{"formula": "interstitial H atom in the vicinity of the a-Al2O3/a-InGaZn4O7 interface", "case": "1.5 Å inside a-Al2O3 from interface 2, coordinated by 1 O (q = +1) or 2 Al (q = -1)", "xc": "hybrid DFT (HSE06)", "remark": "one site in one model; a metastable level; this method missed its lab check", "E(0/-1) − E_V, with E_V of amorphous InGaZn4O7 [eV]": 1.51, "CTL (0/-1) depth below the a-InGaZn4O7 CBM [eV]": 0.96, "E(0/-1) − E_V, with E_V of amorphous Al2O3 [eV]": 1.53, "CTL (0/-1) depth below the a-Al2O3 CBM [eV]": 3.91}
{"formula": "an O vacancy with added N near the interface of amorphous HfO2 on amorphous InGaZn4O7", "case": "6.7 Å into the amorphous InGaZn4O7 from interface 1", "xc": "TASK", "remark": "one site in one model; a metastable level in HSE06; the glass itself may hold the carrier; includes a wider rearrangement of the stack; the same calculation in HSE06 missed its lab check", "E(+1/0) − E_V, with E_V of amorphous InGaZn4O7 [eV]": 0.77}